First-principles data

Task: estimate the rVV10 result for the neutral point defect F_i in Bi2Sb2Se3Te3 in C2/m (30-atom supercell, elemental reference states) (remark: doubtful).
Answer: formation enthalpy -2.0 eV

Task: estimate the HSE06+D3(BJ) result for the neutral point defect Te_Pd (site 3 of 3) in Ti2Pd3Te8Se2 in P3m1 (45-atom supercell, elemental reference states) (remark: doubtful: it includes the strain energy of another functional's geometry).
Answer: formation enthalpy 1.3 eV

Q: What does r²SCAN give for the neutral point defect Bi_Sb in K4Ag2SbBi in Amm2 (32-atom supercell, elemental reference states)?
A: The formation enthalpy is 0.3 eV.

Q: What does optB86b-vdW give for the neutral point defect Vac_As (site 3 of 3) in Al7P2As3Sb2 in R3m (56-atom supercell, elemental reference states) (remark: doubtful: it includes the strain energy of another functional's geometry)?
A: The formation enthalpy is 3.7 eV.

Task: estimate the r2SCAN+SOC result for the neutral point defect Vac_Ti (site 2 of 3) in Ti5Pt4Pd in P4/mmm (40-atom supercell, elemental reference states) (remark: doubtful: it includes the strain energy of another functional's geometry).
Answer: formation enthalpy 2.3 eV

Task: estimate the HSE06 result for the neutral point defect Vac_P (site 1 of 5) in Ga5Al2P5As2 in Cm (28-atom supercell, elemental reference states) (remark: doubtful: it includes the strain energy of another functional's geometry).
Answer: formation enthalpy 3.8 eV

Q: What does SevenNet-l3i5 (machine-learned potential) give for the neutral point defect Vac_Y (site 1 of 2) in Y2Sc3InN6 in Pmm2 (24-atom supercell, elemental reference states)?
A: The formation enthalpy is 8.1 eV.

Q: What does HSE06 give for the neutral point defect Vac_Se (next to 2 Cd and 2 Mg) in MgCd4S3Se2 in P1 (30-atom supercell, elemental reference states) (remark: doubtful: it includes the strain energy of another functional's geometry)?
A: The formation enthalpy is 3.5 eV.

Q: What does r2SCAN+D3(BJ) give for the neutral point defect O_i in Sc4H11F in Cm (32-atom supercell, elemental reference states)?
A: The formation enthalpy is -3.3 eV.

Task: estimate the HSE06 result for the neutral point defect Vac_In (site 2 of 2) in YScInN3 in C2 (48-atom supercell, elemental reference states) (remark: doubtful: it includes the strain energy of another functional's geometry).
Answer: formation enthalpy 6.5 eV

Task: estimate the HSE06 result for a neutral B interstitial in Hf3GaN2 in P63/mmc (48-atom cell, from the pure elements) (remark: doubtful: it includes the strain energy of another functional's geometry).
Answer: formation enthalpy 0.6 eV

Task: estimate the PBEsol result for the neutral point defect C_i in Ta5TiC5Si in Cm (36-atom supercell, elemental reference states).
Answer: formation enthalpy 1.4 eV

Q: What does PET-OMat-S (machine-learned potential) give for the neutral point defect Vac_La in La2RhNi8Al in Cmmm (36-atom supercell, elemental reference states)?
A: The formation enthalpy is 4.4 eV.

Q: What does r2SCAN+D3(BJ)-ATM give for the neutral point defect N_i in Zr5TiN6 in P-3m1 (36-atom supercell, elemental reference states)?
A: The formation enthalpy is 2.9 eV.

Task: estimate the PBEsol result for the neutral point defect Zn_Pd in SrPdZnGe2 in I-4m2 (25-atom supercell, elemental reference states) (remark: doubtful).
Answer: formation enthalpy 0.8 eV

Task: estimate the optPBE-vdW result for the neutral point defect Lu_Y in YLu2TaO7 in Cmcm (44-atom supercell, elemental reference states) (remark: doubtful: it includes the strain energy of another functional's geometry).
Answer: formation enthalpy 0.4 eV

Q: What does MS1 give for a neutral C interstitial in Sc2CoAl8 in P4/mmm (33-atom cell, from the pure elements) (remark: doubtful: it includes the strain energy of another functional's geometry)?
A: The formation enthalpy is 0.9 eV.

Task: estimate the LDA result for the neutral point defect Vac_Ti in Ti2Co in I4/mcm (24-atom cell, Co-rich growth conditions) (remark: doubtful: it includes the strain energy of another functional's geometry).
Answer: formation enthalpy 2.5 eV

Q: What does HSE06 give for the neutral point defect Sn_Au in AuCu4Sn3 in Pmm2 (32-atom supercell, elemental reference states) (remark: doubtful: it includes the strain energy of another functional's geometry)?
A: The formation enthalpy is -0.6 eV.

Task: estimate the HSE06 result for a neutral V vacancy (site 1 of 2) in V3W5 in P4/mmm (32-atom cell, V-rich) (remark: doubtful: it includes the strain energy of another functional's geometry).
Answer: formation enthalpy 4.9 eV

Q: What does r²SCAN give for the neutral point defect Vac_Sc (site 1 of 2) in ScAlN2 in R3m (32-atom supercell, elemental reference states)?
A: The formation enthalpy is 9.4 eV.

Task: estimate the rev-vdW-DF2 result for the neutral point defect Vac_Nb (site 3 of 5) in TiNb14Al in P4/mmm (32-atom supercell, elemental reference states) (remark: doubtful: it includes the strain energy of another functional's geometry).
Answer: formation enthalpy 3.0 eV

Task: estimate the HSE06 result for the neutral point defect Se_Te (site 2 of 2) in Sn4SeTe3 in Cmmm (32-atom supercell, elemental reference states) (remark: doubtful: it includes the strain energy of another functional's geometry).
Answer: formation enthalpy -0.2 eV

Task: estimate the HSE06+D3(BJ) result for the neutral point defect O_i in Ge3As2P in C2/m (36-atom supercell, elemental reference states) (remark: doubtful: it includes the strain energy of another functional's geometry).
Answer: formation enthalpy -1.9 eV